First-principles data

Formula & Symmetry & Functional & Result \\
\hline
BaHgCdBr6 & P312 & r2SCAN+rVV10 shifted to the HSE06 gap & refractive index at long wavelengths 1.94; electronic permittivity 3.74; refractive index at 589 nm 2.00; birefringence at long wavelengths 0.010; birefringence at 589 nm 0.012; Abbe number 20 \\
Tl3OCl & P63/mmc, no. 194 & r2SCAN+rVV10 shifted to the HSE06 gap & refractive index at long wavelengths 2.62; electronic permittivity 6.85; refractive index at 589 nm 3.09; birefringence at long wavelengths 0.205; birefringence at 589 nm 0.459; onset of direct absorption at 1 per μm 2.00 eV \\